According to r2SCAN+rVV10, TaNS (space group Pmmn) has a magnetic moment per atom of 0.0 μB/atom.
At the DFT-HSE06 level, hexagonal ScGa3O3N2 (space group P6_3/mmc) shows a magnetic moment per atom of 0.0 μB/atom.
According to r2SCAN+rVV10, cubic Cs2SiI6 (space group Fm-3m) has a magnetic moment per atom of 0.0 μB/atom.
At the DFT-HSE06 level, scheelite-type YAsO4 shows a magnetic moment per atom of 0.0 μB/atom.
At the DFT-r2SCAN level, hexagonal RbFeH3 (space group P6_3/mmc) (remark: the magnetic order is undecided) shows a magnetic moment per atom of 0.5 μB/atom.
At the DFT-r2SCAN level, fluorite-type ErH2 (remark: 4f moments left out) shows a magnetic moment per atom of 0.0 μB/atom.
According to DFT-r2SCAN, tetragonal CaMgBi2 (space group P4/nmm) has a magnetic moment per atom of 0.0 μB/atom.
According to r2SCAN+D4, orthorhombic WSb2O6 (space group Fmm2) has a magnetic moment per atom of 0.0 μB/atom.
According to HSE06+D3, Zr5Po3Cl22 (space group P1) has a magnetic moment per atom of 0.0 μB/atom.
According to r2SCAN+D4, monoclinic ZrTe3 (space group P2_1/m) has a magnetic moment per atom of 0.0 μB/atom.
At the rev-vdW-DF2 level, rhombohedral ScAlSe3 (space group R3m) shows a magnetic moment per atom of 0.0 μB/atom.
At the DFT-r2SCAN level, orthorhombic CuBeAl (space group Imma) shows a magnetic moment per atom of 0.0 μB/atom.